First-principles data

Calculations on orthorhombic AsCl$_5$ [Pmmn] with rev-vdW-DF2 yield a volume per atom of 27.9 Å³ per atom.

Calculations on monoclinic Lu$_4$Nb$_2$O$_{11}$ [P2] with DFT-r2SCAN yield a crystallographic density D$_x$ of 8.21 g/cm^3 and an atomization energy per atom of 7.06 eV per atom.

With DFT-r2SCAN, we obtain for rhombohedral NaCu$_3$S$_8$ [R$\bar{3}$] a volume per atom of 17.3 Å³ per atom.

With DFT-r2SCAN, we obtain for rhombohedral Li$_2$ScH$_4$ [R$\bar{3}$m] a magnetic moment of 0.00 μB/atom.